First-principles data

GGA-PBEsol run on Sc3P in Pnma finished: full-QHA α_V/3 at 300 K (PBEsol) = 10.7 ×10⁻⁶ K⁻¹, PBEsol thermal expansion mode cancellation ratio −α_neg/α_pos at 300 K = 0.0 %, mismatch of mean α_L(300–1000 K) with 8 × 10⁻⁶ K⁻¹ (DFT-PBEsol) = 3.2 ×10⁻⁶ K⁻¹
PBEsol, fully quasi-harmonic run on LaRuGeSi in Cmcm finished: full-QHA α_V/3 at 300 K (PBEsol) = 9.3 ×10⁻⁶ K⁻¹
GGA-PBEsol run on skutterudite SrPt4Ge12 finished: full-QHA α_V/3 at 300 K (PBEsol) = 9.9 ×10⁻⁶ K⁻¹, PBEsol share of the thermal expansion from γ > 0 modes offset by γ < 0 modes at 300 K = 8 %
GGA-PBEsol run on Hf5Si3C in P63/mcm finished: full-QHA α_V/3 at 300 K (PBEsol) = 7.8 ×10⁻⁶ K⁻¹, PBEsol thermal expansion mode cancellation ratio −α_neg/α_pos at 300 K = 0.0 %, mismatch of mean α_L(300–1000 K) with 8 × 10⁻⁶ K⁻¹ (DFT-PBEsol) = 0.2 ×10⁻⁶ K⁻¹